First-principles data

At the r2SCAN meta-GGA level, O interstitial near the interface of SiO2 on the (0001) and (000-1) faces of 4H-SiC, model 3 (0.7 Å into the amorphous SiO2 from interface 1, the Si face, (0001), of 4H-SiC against SiO2, bonded to 1 C + 1 Si at charge +2, bonded to 2 Si at charge -2) (remark: one site in one model; shallow levels aren't counted) shows a stable charge with the Fermi level at the VBM of 4H-SiC of 2 e and a stable charge with the Fermi level at the CBM of 4H-SiC of 0.00 e.